Q: What does PBEsol give for the (11-20) surface plane of HgZn2Se2Te (P3m1, #156) (4.2 Å thick film)?
A: The VBM depth below vacuum is 5.52 eV.